## K2SiAs2 (Ibam, #72)
r2SCAN+rVV10 results
bulk elastic modulus: 26 GPa

## BaZnOS (Cmcm), O vacancy
the study of a defect (r2SCAN+rVV10, against HSE06's band edges) results
E_f(defect) at E_F = (E_V + E_C)/2 for the most favorable chemical potentials: 1.42 eV

## Hf4CuSi4 (C2/m), (11-2) surface
r2SCAN results
surface energy σ: 1.82 J/m²

## RbHSeO3(001) surface (P-1, #2)
r2SCAN results
E_vac − E_VBM: 5.56 eV

## SrAlIO6 (P312), (10-11) surface
r2SCAN results
remark: may be polar
surface energy σ: 1.27 J/m²

## Sr3OTe2 (C2/c, #15)
r2SCAN results
volume: 32.1 Å³ per atom

## Mg4Nb2O9 (P-3c1)
HSE06 results
calculated smallest direct gap: 5.27 eV
calculated band gap with SOC: 5.24 eV

## MnNiTb2O6 (P21/c, #14)
r2SCAN+U results
remark: 4f moments left out
net magnetic moment μ: 0.50 μB/atom

## Mn2CdI6 (P-31m, #162)
r2SCAN with spin-orbit coupling in second variation results
orbital moment m_L of the most magnetic atom calculated with r²SCAN: 0.017 μB

## kesterite SnZnAg2Te4
AMSET (on r2SCAN's bands) results
electron mobility (μ_e) of the cell's absorber: 2925.0 cm²/(V s)
μ_p in the cell: 175.9 cm²/(V s)

## L10 CoPt (P4/mmm)
PBEsol+DMFT at 600 K with a fixed double counting results
proportion of states on the magnetic ions at the poorer edge of the DMFT band gap, defined as 0 if the gap is absent or set by a broad band: 0.00 %
mean long-time local moment on cobalt in dynamical mean-field theory: 1.35 μB

## Ba3BO3P (P63/mmc, #194)
r2SCAN+rVV10 results
calculated bandgap: 1.68 eV